First-principles data

Within PBEsol, C1 Na1 O3 (R-3c) is found to have a ΔE<sub>f</sub> of -1.38 eV per atom.
Within HSE06, InGa<sub>4</sub>P<sub>5</sub> (Imm2, No. 44) is found to have a ΔE<sub>f</sub> of -0.47 eV per atom.
Hg<sub>4</sub>MgSe<sub>4</sub>Te (Imm2, No. 44) was studied in PBEsol, where its ΔE<sub>f</sub> equals -0.35 eV per atom.
Within r2SCAN+D3(BJ), InAl<sub>4</sub>P<sub>5</sub> (I-4, No. 82) (remark: doubtful: it includes the strain energy of another functional's geometry) is found to have a ΔE<sub>f</sub> of -0.66 eV per atom.
Within rev-vdW-DF2, ZrTiAg (I4mm) is found to have a ΔE<sub>f</sub> of -0.08 eV per atom.
ReSn2S2Se4 (P3m1) was studied in HSE06 (remark: doubtful: it includes the strain energy of another functional's geometry), where its ΔE<sub>f</sub> equals -0.17 eV per atom.
Within rVV10, Sr<sub>2</sub>AgSb (R-3m, No. 166) is found to have a ΔE<sub>f</sub> of -0.74 eV per atom.
RuGe (R-3m, No. 166) was studied in PBEsol, where its ΔE<sub>f</sub> equals 0.15 eV per atom.
Within PBEsol, Cd<sub>8</sub>Se<sub>3</sub>Te<sub>5</sub> (P3m1, No. 156) is found to have a ΔE<sub>f</sub> of -0.43 eV per atom.
Within PET-OMat-S (machine-learned potential), MgZn<sub>2</sub>S<sub>2</sub>Te (P3m1, No. 156) is found to have a ΔE<sub>f</sub> of -0.85 eV per atom.
InSiP (R3m, No. 160) was studied in r²SCAN, where its ΔE<sub>f</sub> equals -0.18 eV per atom.
Hg<sub>3</sub>Sn<sub>2</sub>Se<sub>2</sub>Te<sub>3</sub> (R3m, No. 160) was studied in optB88-vdW (remark: doubtful: it includes the strain energy of another functional's geometry), where its ΔE<sub>f</sub> equals -0.15 eV per atom.
Lu3TaN4 (Cmmm) was studied in OFR2, where its ΔE<sub>f</sub> equals -1.87 eV per atom.
Within PBEsol, Er<sub>2</sub>In<sub>2</sub>S (R-3m, No. 166) is found to have a ΔE<sub>f</sub> of -0.96 eV per atom.
Within HSE06, CuGa<sub>3</sub>As<sub>2</sub>Se<sub>2</sub> (P-4m2, No. 115) is found to have a ΔE<sub>f</sub> of -0.54 eV per atom.
Within r2SCAN+D3(BJ), Sc6In3PN2 (C2/m) is found to have a ΔE<sub>f</sub> of -1.27 eV per atom.
Within r2SCAN+rVV10, Ag<sub>2</sub>CoSiO<sub>4</sub> (I-42m, No. 121) is found to have a ΔE<sub>f</sub> of -1.46 eV per atom.
Ca<sub>2</sub>Mg<sub>4</sub>Pd<sub>3</sub>Pt (Amm2, No. 38) was studied in PET-OMat-S (machine-learned potential), where its ΔE<sub>f</sub> equals -0.64 eV per atom.
Within PET-OMat-S (machine-learned potential), Ga<sub>2</sub>Al<sub>3</sub>PBi<sub>4</sub> (R3m, No. 160) is found to have a ΔE<sub>f</sub> of 0.01 eV per atom.
Within MACE-MPA-0 (machine-learned potential), CdCo<sub>3</sub>Ge<sub>2</sub> (P6/mmm, No. 191) is found to have a ΔE<sub>f</sub> of -0.09 eV per atom.
Ti<sub>2</sub>WRu (Fm-3m, No. 225) was studied in LDA, where its ΔE<sub>f</sub> equals -0.30 eV per atom.
Within rSCAN, Cd<sub>3</sub>ZnTeS<sub>3</sub> (Pmm2, No. 25) (remark: doubtful: it includes the strain energy of another functional's geometry) is found to have a ΔE<sub>f</sub> of -0.73 eV per atom.
Within PBEsol, YRhSi (P4/nmm, No. 129) is found to have a ΔE<sub>f</sub> of -1.06 eV per atom.
Within LDA, Mg<sub>2</sub>Cu<sub>6</sub>B (Fm-3m, No. 225) is found to have a ΔE<sub>f</sub> of 0.01 eV per atom.